With LDA, we obtain for AlB2-type tantalum diboride (space group P6/mmm) a theoretical band gap of 0.0 eV. When it is measured, the band gap is 0 eV (metallic, no gap). Calculations on the (110) surface of Ti3Sn (space group Cmcm) (10.0 Å film) with HSE06 yield a theoretical band gap of 0.0 eV. Calculations on tetragonal Nb₄N₅(100) surface (space group I4/m) (6.8 Å thick film) with PBEsol yield a theoretical band gap of 0.0 eV. Calculations on trigonal InScN₂(112̄0) surface (space group P3m1) (7.1 Å thick film) with HSE06 yield a theoretical band gap of 2.1 eV. With HSE06, we obtain for orthorhombic Cd₆SSe₅(010) surface (space group Cmmm) (16.8 Å thick film) a theoretical band gap of 0.5 eV. With vdW-DF-cx, we obtain for orthorhombic ZnMg₂S₂Se(110) surface (space group Cmc2₁) (18.0 Å thick film) a theoretical band gap of 3.0 eV. Calculations on UWN4 (space group P4/mmm) with HSE06 yield a theoretical band gap of 0.0 eV. Calculations on trigonal Zn₂LaAs₂(112̄0) surface (space group P3̄m1) (8.5 Å thick film) with HSEsol yield a theoretical band gap of 0.0 eV. With LDA, we obtain for monoclinic Lu₄Te₃O₄ (space group C2/m) a theoretical band gap of 0.4 eV. With r2SCAN, we obtain for the (10-11) surface of hexagonal La2O3 (space group P-3m1) (8.9 Å film) a theoretical band gap of 1.7 eV. As measured, bulk La2O3 (P-3m1) has a band gap of 6.0 eV (approximate). Calculations on a (112̄0)-cut slab of Ga₂Pd₄LaCa (thickness ≈ 9 Å, Sr substituted for the outermost Ca) with HSE06 yield a theoretical band gap of 0.0 eV. Calculations on orthorhombic Cu₂Sr₃Ge₃(010) surface (space group Cmcm) (11.4 Å thick film) with HSE06 yield a theoretical band gap of 0.0 eV. Calculations on La4PdPt3Si4 (space group C2) with PBEsol+DMFT yield a theoretical band gap of 0.0 eV. With HSE06, we obtain for the (10-11) surface of Hg (space group P63/mmc) (10.0 Å film) a theoretical band gap of 0.0 eV. Experiment gives bulk Hg (solid, R-3m) a band gap of 0 eV (a metal, no gap). Calculations on monoclinic NbTaAl₂O₈ (space group P2) with r2SCANh yield a theoretical band gap of 4.6 eV. Calculations on tetragonal Ta₄HfC₄ (space group I4/m) with PBEsol yield a theoretical band gap of 0.0 eV. Calculations on orthorhombic Sc₂YLaO₆ (space group Pmn2₁) with HISS+SOC yield a theoretical band gap of 7.0 eV. Calculations on a (111)-cut slab of RhMn₃ (thickness ≈ 8 Å, Fe substituted for the outermost Mn) with HSEsol yield a theoretical band gap of 0.0 eV. Calculations on tetragonal Mn₂BaGe₂(100) surface (space group I4/mmm) (4.0 Å thick film) with PBEsol+DMFT yield a theoretical band gap of 0.0 eV. Calculations on monoclinic CuLaSrTe₃ (space group P2₁/m) with HSE06 yield a theoretical band gap of 1.2 eV. Calculations on tetragonal Sn₄S₅(001) surface (space group I4/m) (8.3 Å thick film) with HSE06 yield a theoretical band gap of 0.0 eV. Calculations on the (001) surface of Zr2In (space group C2/m) (6.9 Å film) with HSE06 yield a theoretical band gap of 0.0 eV. With HSE06, we obtain for the (101) surface of MgLa2Cu2 (space group P4/mbm) (3.5 Å film) a theoretical band gap of 0.0 eV. Calculations on tetragonal Sn₂Co₄ScGe₄(001) surface (space group I4̄2m) (4.1 Å thick film) with HSE06 yield a theoretical band gap of 0.0 eV. With vdW-DF-C09, we obtain for rhombohedral Nb₅Ta₂(101̄1) surface (space group R3̄m) (7.9 Å thick film) a theoretical band gap of 0.0 eV. Calculations on hexagonal SnPd₂ (space group P6̄2m) with HSE06 yield a theoretical band gap of 0.0 eV. In the lab, SnPd2 (C37, Pnma) shows a band gap of 0 eV (a metal, no gap). With PBEsol+DMFT, we obtain for orthorhombic Zn₅Au₂Rh (space group Fmmm) a theoretical band gap of 0.0 eV. Calculations on monoclinic Mo₃W₄Ta₄(100) surface (space group C2/m) (14.3 Å thick film) with HISS yield a theoretical band gap of 0.0 eV. With HSE06@PBE, we obtain for the (11-20) surface of LaLuO3 (space group P3m1) (7.5 Å film) a theoretical band gap of 4.3 eV. As measured, bulk LaLuO3 (perovskite, Pnma) has an optical gap of 5.6 eV. With HSE06, we obtain for TaNiPdAu (space group F222) a theoretical band gap of 0.0 eV. Calculations on SrPtWO6 (space group P312) with HSE06 yield a theoretical band gap of 3.5 eV. With PBEsol, we obtain for orthorhombic Au₂Cu₂Ni₅ (space group Immm) a theoretical band gap of 0.0 eV.